Task: estimate the DD-PBE0 on HSE06 geometries result for a rhodium substitutional on zinc in wurtzite ZnO (space group No. 186) (charge 0, spin 3/2, about C3v symmetry, nucleus: Zn with 4 O at 1.96 to 1.98 Å, 3.27 Å from the atom with the most spin, mean of 6 alike) (remark: the isotropic part lacks core polarization).
Answer: isotropic part of the zinc-67 hyperfine coupling -0.79 MHz and b(⁶⁷Zn) (hyperfine convention A∥ = a + 2b) -0.19 MHz